Computed values

compound & symmetry & system & method & result \\
\hline
monoclinic Ni$_{4}$Pt$_{2}$Fe & C2/m, no. 12 & - & PET-OMat-S (machine-learned potential) & lowest zone-center optical phonon frequency (negative if imaginary) 94.70 cm^-1 \\
tetragonal CoPd$_{2}$Ti & P4/mmm, no. 123 & - & PBEsol & lowest zone-center optical phonon frequency (negative if imaginary) 126.9 cm^-1 \\
In2AlN2As & P3m1 & - & PET-OMAD-S (machine-learned potential) & lowest zone-center optical phonon frequency (negative if imaginary) 25.85 cm^-1 \\
TaNbSi2 & R-3m & - & PET-MAD-S 1.6 (machine-learned potential) & lowest zone-center optical phonon frequency (negative if imaginary) 116.2 cm^-1 \\
CuHgAlTe3 & Cm & - & PBEsol & lowest zone-center optical phonon frequency (negative if imaginary) 30.75 cm^-1 \\
monoclinic Mo$_{3}$TiN$_{4}$ & P2/m, no. 10 & - & PET-MAD-S 1.6 (machine-learned potential) & lowest zone-center optical phonon frequency (negative if imaginary) -212.4 cm^-1 \\
hexagonal GaNaSbH & P6$_{3}$mc, no. 186 & - & PBEsol & lowest zone-center optical phonon frequency (negative if imaginary) 37.25 cm^-1; lowest photon energy hν with α ≥ 10 μm⁻¹ 2.050 eV; reflectance R at λ = 589 nm 38.12 %; refractive index at a wavelength of 589 nm 4.158; optical constant k at λ = 589 nm 0.524; refractive index at a wavelength of 193 nm 0.896 \\
hexagonal PbCuY & P6$_{3}$/mmc, no. 194 & - & SevenNet-0 (machine-learned potential) & lowest zone-center optical phonon frequency (negative if imaginary) -87.34 cm^-1 \\
hexagonal Ir$_{6}$WTa & P$\bar{6}$m2, no. 187 & - & SevenNet-0 (machine-learned potential) & lowest zone-center optical phonon frequency (negative if imaginary) 57.92 cm^-1 \\
AgCu2PTe4 & I-42m & - & PBEsol & lowest zone-center optical phonon frequency (negative if imaginary) 30.99 cm^-1 \\
monoclinic C$_{6}$H$_{12}$N$_{2}$Te$_{4}$Sn & C2/c, no. 15 & - & rVV10 & lowest zone-center optical phonon frequency (negative if imaginary) 13.08 cm^-1 \\
CIN & P4/nmm & - & LDA & lowest zone-center optical phonon frequency (negative if imaginary) 47.84 cm^-1 \\
Cd2Hg2ZnTe5 & I-4m2 & - & AM05 & lowest zone-center optical phonon frequency (negative if imaginary) 18.77 cm^-1 \\
tetragonal Al$_{2}$CuAg$_{2}$ & I4/mmm, no. 139 & - & HISS & lowest zone-center optical phonon frequency (negative if imaginary) 88.78 cm^-1 \\
CaTaNO2 & #123 & - & SevenNet-l3i5 (machine-learned potential) & lowest zone-center optical phonon frequency (negative if imaginary) -222.6 cm^-1 \\
trigonal Ga$_{3}$B$_{3}$As$_{4}$P$_{2}$ & P3m1, no. 156 & - & SevenNet-l3i5 (machine-learned potential) & lowest zone-center optical phonon frequency (negative if imaginary) 41.76 cm^-1 \\
hexagonal In$_{5}$PdY$_{3}$ & P$\bar{6}$2m, no. 189 & - & HSE06 & lowest zone-center optical phonon frequency (negative if imaginary) 70.52 cm^-1 \\
monoclinic Ni$_{5}$Co$_{2}$Mn$_{2}$ & C2/m, no. 12 & - & MACE-MPA-0 (machine-learned potential) & lowest zone-center optical phonon frequency (negative if imaginary) 148.3 cm^-1 \\
monoclinic Cd$_{8}$S$_{5}$SeTe$_{2}$ & P2/m, no. 10 & - & MACE-MPA-0 (machine-learned potential) & lowest zone-center optical phonon frequency (negative if imaginary) -45.60 cm^-1 \\
rhombohedral In$_{4}$HgSb$_{4}$Se & R3m, no. 160 & - & PET-OMat-S (machine-learned potential) & lowest zone-center optical phonon frequency (negative if imaginary) 14.86 cm^-1 \\
orthorhombic HgMg$_{3}$S$_{3}$Se & Amm2, no. 38 & - & PBEsol & lowest zone-center optical phonon frequency (negative if imaginary) 34.71 cm^-1; mean high-frequency relative permittivity 5.370; static refractive index n(0) averaged over directions 2.317 \\
CdHgSeTe & Pmm2 & - & r²SCAN & lowest zone-center optical phonon frequency (negative if imaginary) 19.43 cm^-1 \\
VFe2Al & Fm-3m & +1% biaxial strain in the (001) plane, other dimensions held & r²SCAN & lowest zone-center optical phonon frequency (negative if imaginary) 242.9 cm^-1 \\
triclinic C$_{8}$H$_{7}$BrO$_{2}$ & P$\bar{1}$, no. 2 & under 2 GPa & r2SCAN+D3(BJ) & lowest zone-center optical phonon frequency (negative if imaginary) 54.58 cm^-1 \\
rhombohedral Li$_{6}$Pd & R$\bar{3}$m, no. 166 & - & PET-OMat-S (machine-learned potential) & lowest zone-center optical phonon frequency (negative if imaginary) 116.2 cm^-1 \\
monoclinic Mn$_{6}$Mo$_{2}$VSi$_{3}$ & C2/m, no. 12 & - & SevenNet-l3i5 (machine-learned potential) & lowest zone-center optical phonon frequency (negative if imaginary) 81.91 cm^-1 \\
monoclinic BiSnAu$_{2}$In & C2/m, no. 12 & - & MACE-MPA-0 (machine-learned potential) & lowest zone-center optical phonon frequency (negative if imaginary) 24.91 cm^-1 \\
tetragonal BiNbTi & P4/nmm, no. 129 & - & PBEsol & lowest zone-center optical phonon frequency (negative if imaginary) 76.06 cm^-1 \\
tetragonal NbMoHf & I4mm, no. 107 & - & PBEsol & lowest zone-center optical phonon frequency (negative if imaginary) 122.4 cm^-1 \\
Ag2Au6BiSb & C2 & - & PET-OMAD-S (machine-learned potential) & lowest zone-center optical phonon frequency (negative if imaginary) 31.78 cm^-1 \\
tetragonal Ni$_{2}$Pt$_{2}$Co$_{3}$Mn$_{3}$ & P4mm, no. 99 & - & MACE-MPA-0 (machine-learned potential) & lowest zone-center optical phonon frequency (negative if imaginary) 61.12 cm^-1 \\
Rb2KNbO4 & I-42m & - & r²SCAN & lowest zone-center optical phonon frequency (negative if imaginary) 54.84 cm^-1 \\